Computed values

We ran r2SCAN on Al solute occupying a host-atom site in the Σ5 (310)/[001] symmetric tilt GB of fcc Cu (one Al atom per 0.20 nm² of boundary, pulled along its normal at 0 K with the lateral lattice held, 40-site bicrystal 3.6 Å across at its narrowest with boundaries 12 Å apart) and found that its mean lateral stress (at the highest normal stress, tension positive) is 13.0 GPa and its shear stress on the boundary plane (at the highest normal stress) is 0.0 GPa.